Calculated properties

crystal; space group; case; functional; result
CoTi2P2Cl2; Cm; -; GGA-PBE; volume 18.8 Å³ per atom
Bi₂MnFeO₆; P4/mmm, tetragonal; -; GGA-PBE; magnetic moment 0.65 μB per atom
Cu2ZnGeTe4; I-42m; +2% biaxial strain in the (100) plane; MS2; calculated band gap 0.00 eV
Sr2ZrPbO6; P4/mmm; -; SevenNet-l3i5 (machine-learned potential); formation energy -2.41 eV per atom
ordered Mg₀.₅Zn₀.₅O; R-3m, rhombohedral; -; GGA-PBEsol; bulk modulus 171 GPa
CePdSn; F-43m, cubic; -; GGA-PBEsol; "shear modulus (Hill average) 34.83 GPa; Young's modulus (Hill average) 93.09 GPa; elastic constant C11 158.8 GPa; elastic constant C12 62.81 GPa; elastic constant C44 28.06 GPa"
PdPt3; Pm-3m; -; EAM (force field); "longitudinal speed of sound in a polycrystal 4.378 km/s; transverse speed of sound in a polycrystal 1.824 km/s; elastic Debye temperature 249.6 K"
Cu₂ScAlO₄; C2/m, monoclinic; -; r²SCAN; "density 4.799 g/cm³; mean distance to the nearest neighbour 1.882 Å; lattice constant a 11.46 Å; lattice constant b 3.030 Å; lattice constant c 5.301 Å; β of the conventional cell 98.57 °"